First-principles data

CdZn4Te5 [P3m1] | r²SCAN+rVV10 | r2SCAN Boltzmann-transport lattice thermal conductivity κ_l along the best-conducting direction at 300 K: 6.91 W/(m·K)